Simulation summary

Task: estimate the PBE0-D3(BJ) result for gaseous AuCl.
Answer: Au-Cl bond length (central atom to ligand) 2.212 angstrom, intrinsic atomic orbital partial charge on the central gold 0.42 e and q_Bader(Au), central atom 0.36 e

Task: estimate the PBE0-D3(BJ) result for gaseous AuCl(OH2).
Answer: Au-Cl bond length (central atom to ligand) 2.207 angstrom, Au-O bond length (central atom to ligand) 2.131 angstrom, intrinsic atomic orbital partial charge on the central gold 0.36 e and q_Bader(Au), central atom 0.32 e

Task: estimate the ωB97X-D3(BJ) result for gaseous AuCl(NH3)⁺ (doublet, cation of: amminechlorogold).
Answer: Au–Cl interatomic distance 2.198 angstrom, Au–N interatomic distance 2.085 angstrom and Cl-Au-N bond angle 180 deg

Q: What does ωB97X-D3(BJ) give for gaseous AuCl(CO)⁺ (doublet, cation of: carbonylchlorogold)?
A: The Au–Cl interatomic distance is 2.259 angstrom, the Au–C interatomic distance is 1.997 angstrom and the C-Au-Cl bond angle is 180 deg.

Task: estimate the ωB97X-D3(BJ) result for gaseous AuCl(PMe3) (name: chloro(trimethylphosphine)gold).
Answer: Au–Cl interatomic distance 2.277 angstrom, Au–P interatomic distance 2.230 angstrom and Cl-Au-P bond angle 180 deg